Zr2BeP (space group P21/m) was studied in DFT-r2SCAN, where its shortest Be–P bond length equals 2.21 Å and its shortest Zr–Be bond length equals 2.67 Å.

Er2Ti3Si4 (space group P41212) was studied in DFT-r2SCAN, where its Er 5d projected DOS at the Fermi level (states/eV per Er atom) equals 0.60, its Ti 3d projected DOS at the Fermi level (states/eV per Ti atom) equals 1.19 and its Si 3p projected DOS at the Fermi level (states/eV per Si atom) equals 0.10.

ZrMnSi (space group P-62m) was studied in DFT-r2SCAN, where its site-resolved magnetic moment (Zr) equals -0.34 μB and its site-resolved magnetic moment (Mn) equals 3.25 μB.

Within r2SCAN+rVV10, Rb4La3CeS8 (space group R-3m) is found to have a Bader volume averaged over Rb sites of 28.5 Å³, a Bader volume averaged over La sites of 21.6 Å³, a Bader volume averaged over Ce sites of 20.9 Å³ and a Bader volume averaged over S sites of 35.4 Å³.